Simulation summary

Tl₄Nd₃DyS₈ (#166) by r2SCAN+rVV10 -> ab-plane effective electron mass 0.66 m₀, electron effective mass along the c axis 5.8 m₀
Mg2ZnSeS2 (Cmc21) by r2SCAN -> compression modulus 61 GPa
Pr2HfS5 (Pnma) by r2SCAN -> C44 59.7 GPa, C55 33.9 GPa, C66 55.2 GPa
YbAmO₄ (#166) by HSE06 -> calculated smallest direct gap 1.39 eV